| Compound | Symmetry | System | Method | Result |
|---|---|---|---|---|
| ZrN | P6₃/mmc, no. 194 | +0.5% strain applied along the [0001] axis | SevenNet-0 (machine-learned potential) | energy relative to the unstrained cell 0.404 meV/atom; uniaxial stress, positive in tension 2.050 GPa |
| Ga₂Al₂B₃As₇ | I-4m2, no. 119 | - | DFT-PBEsol | lattice constant a 3.699 Å; lattice constant c 38.05 Å; density 4.787 g/cm³; mean distance to the nearest neighbour 2.249 Å; shortest distance from Ga to its first shell of neighbours 2.394 Å; longest distance from Ga to its first shell of neighbours 2.395 Å |